First-principles data

| formula | space group | theory | average As nearest-neighbor distance [Å] |
|---|---|---|---|
| Ga2In3As2Sb3 | C2, No. 5 | r²SCAN | 2.469 |